Hf3Zr2SnO2 (C2) | PBEsol | mean Zr–neighbor distance (2 nearest neighbors): 2.213 Å | mean Sn–neighbor distance (2 nearest neighbors): 2.763 Å